First-principles data

formula & symmetry & method & remark & ΔH$_f$ [eV atom⁻¹] & experiment \\
\hline
B2 MgAu & Pm-3m, #221 & RPA@r²SCAN & - & -0.57 & - \\
Zr3NiN & Cmcm & r²SCAN+rVV10 & - & -1.09 & - \\
orthorhombic MgBa$_2$O$_3$ & Immm, #71 & GGA-PBEsol & - & -2.44 & - \\
Be2Cd2S3Se & P3m1 & r²SCAN & - & -0.81 & - \\
monoclinic SnCdGeO$_2$Br$_2$ & Cm, #8 & DFT-LDA & doubtful: it includes the strain energy of another functional's geometry & -1.25 & - \\
orthorhombic Sr$_3$GeO & Imma, #74 & r²SCAN & - & -1.60 & - \\
CaPdBr5 & C2/c & SevenNet-0 (machine-learned potential) & - & -1.14 & - \\
tetragonal CdCsAs & P4/nmm, #129 & PBEsol+D3 & doubtful: it includes the strain energy of another functional's geometry & -0.43 & - \\
Pb4S2SeTe & P4mm & PET-MAD-S 1.6 (machine-learned potential) & - & -0.62 & - \\
tetragonal GaMgPt$_2$ & P4/mmm, #123 & GGA-PBEsol & - & -0.73 & - \\
LiTaSe3 & R3c & SCAN+rVV10 & - & -0.86 & - \\
tetragonal AlY$_4$Mg$_3$ & P4/mmm, #123 & mBEEF & - & -0.23 & - \\
tetragonal ZnCu$_3$ & P4/mmm, #123 & GGA-PBEsol & - & -0.05 & ZnCu3 (phase not stated): formation enthalpy -30.1 kJ/mol (298 K) \\
Ga2B2N3Sb & R3m & MACE-MPA-0 (machine-learned potential) & - & -0.05 & - \\
tetragonal V$_2$LaSi$_2$C & P4/mmm, #123 & HSE & - & -0.70 & - \\
tetragonal PbPtMg$_2$Sr & I4mm, #107 & HSE & - & -0.59 & - \\
LaYSe4 & C2/m & HSE & - & -1.84 & - \\
MgYNO & Pmc21 & HSE & - & -2.21 & - \\
hexagonal VHfN$_2$ & P-6, #174 & vdW-DF2 & - & -1.12 & - \\
hexagonal IrRu$_5$ & P-62m, #189 & r²SCAN+SOC & - & -0.04 & - \\
tetragonal CuMoZrHf & P4mm, #99 & HSE & - & -0.07 & - \\
tetragonal AlZn$_3$Cu$_4$ & I4/mmm, #139 & GGA-PBEsol & - & -0.14 & - \\
Sc2TiS4 & Cmmm & rVV10 & - & -1.88 & - \\
trigonal Sn$_2$Au$_2$CaSr & P-3m1, #164 & GGA-PBEsol & - & -0.75 & - \\